Q: What does RPBE give for IrO₂ (space group P4₂/mnm, no. 136) (rutile-type structure, in tension along [100], other stresses relaxed)?
A: The true tensile stress at 30% strain is 41.0 GPa and the true tensile stress at 32.5% strain is 36.9 GPa.

Task: estimate the r2SCAN + T-matrix and Boltzmann transport result for Fe on the Hf site in baddeleyite-type HfO₂ (charge -1, 5 unpaired electrons, no free-carrier scattering, 1e20 defects/cm³, axes a < b < c) (remark: this method missed its lab check on dopants that give free carriers; the defect's scattering is probably a little low; leaves out scattering by the defect's spin or reorientation; the host's anharmonic force constants fit less well than usual).
Answer: lattice thermal conductivity along the a axis at 300 K 11.7 W/mK, b-axis lattice thermal conductivity κ_lat at 300 K 12.9 W/mK and phonon thermal conductivity normal to the (001) plane at 300 K 10.1 W/mK